Calculated properties

r2SCAN+rVV10 predicts that BaPdSb2 [Cmcm] has a bare conduction-electron plasma energy Ep of 3.59 eV, a lowest of the three principal unscreened plasma energies of 2.09 eV, a lowest plasmon energy of 11.40 eV, a quasi-static Q_LSPR (−ε1/ε2) at 633 nm of 0.10, a solar-weighted absorptance of an optically thick sample of 46 % and a light transmittance τv of a 10 nm layer of 39 %.
r²SCAN predicts that SrP2 [P21/m] has a bare conduction-electron plasma energy Ep of 2.84 eV, a lowest of the three principal unscreened plasma energies of 1.65 eV, a lowest plasmon energy of 14.18 eV, a solar-weighted absorptance of an optically thick sample of 66 %, a light transmittance τv of a 10 nm layer of 63 % and a bandwidth of hyperbolic dispersion of 0.00 eV.
r²SCAN gives Ba2MoN3 [Cmce] a bare conduction-electron plasma energy Ep of 2.10 eV, a lowest of the three principal unscreened plasma energies of 1.10 eV, a lowest plasmon energy of 10.15 eV, a solar-weighted absorptance of an optically thick sample of 70 %, a light transmittance τv of a 10 nm layer of 80 % and a bandwidth of hyperbolic dispersion of 0.28 eV.
r²SCAN gives CaPd2Bi [Pmmn] a bare conduction-electron plasma energy Ep of 4.02 eV, a lowest of the three principal unscreened plasma energies of 2.95 eV, a lowest plasmon energy of 11.34 eV, a quasi-static Q_LSPR (−ε1/ε2) at 633 nm of 0.04, a solar-weighted absorptance of an optically thick sample of 48 % and a light transmittance τv of a 10 nm layer of 31 %.